- bare Mo(110), surface Mo atom (bonded to H and 10 Mo, and to Si of the adsorbate; level with the adsorbate-free surface's top heavy atom; one of 2 alike) beside reacted SiH4 (split into SiH (on Mo) and 3 × H (on Mo)), coverage 0.89 per nm²: r2SCAN ΔSCF on r2SCAN+rVV10 geometries (remark: its lab check passed, but had no case like this; other products may be lower) E<sub>B</sub>(Mo 3d5/2) (E<sub>F</sub> = 0, calibrated to one experimental line) 227.70 eV, Mo 3d5/2 binding energy shift relative to the substrate peak -0.20 eV, initial-state component of the Mo 3d5/2 binding energy shift with respect to the substrate line -0.17 eV, Mo 3d5/2 core-level shift from the substrate line (final-state part only) -0.03 eV